atomic N adsorbed on α-quartz SiO2(0001) with 9.7 geminal silanols per nm², coverage 0.70 per nm²
functional: r2SCAN+rVV10
remark: at best metastable, as a reacted form is lower in r2SCAN+rVV10
surface distortion energy: 0.00 eV
interaction energy of the strained adsorbate and surface in the distortion/interaction analysis: -0.12 eV
E_ads,nl (nonlocal dispersion part of the adsorption energy): -0.07 eV
zero-point energy change upon adsorption (ΔZPE): 0.01 eV

HCl at the mono-H-terminated Si(111) surface, one H per topmost Si, coverage 0.87 per nm², intact
functional: r2SCAN+rVV10
surface distortion energy: 0.00 eV
deformation energy of the adsorbate: 0.00 eV
interaction energy of the strained adsorbate and surface in the distortion/interaction analysis: -0.12 eV
E_ads,nl (nonlocal dispersion part of the adsorption energy): -0.07 eV
zero-point energy change upon adsorption (ΔZPE): 0.02 eV
largest harmonic wavenumber of the adsorbed species: 2832 cm-1

aniline adsorbed on amorphous Al2O3 with 7.2 OH per nm², coverage 0.90 per nm², intact
functional: r2SCAN+rVV10
remark: one small patch, and a learned potential made the glass; the surface is metastable, as it has a lower form
surface distortion energy: 0.40 eV
deformation energy of the adsorbate: 0.06 eV
interaction energy of the strained adsorbate and surface in the distortion/interaction analysis: -1.90 eV
E_ads,nl (nonlocal dispersion part of the adsorption energy): -0.40 eV

Sn(NMe2)4 adsorbed on chlorinated monoclinic HfO2(-111), with 2.3 terminal Cl and 6.9 bridging Cl per nm², coverage 0.76 per nm², intact
functional: r2SCAN+rVV10
surface distortion energy: 0.01 eV
deformation energy of the adsorbate: 0.09 eV
interaction energy of the strained adsorbate and surface in the distortion/interaction analysis: -0.78 eV
E_ads,nl (nonlocal dispersion part of the adsorption energy): -0.58 eV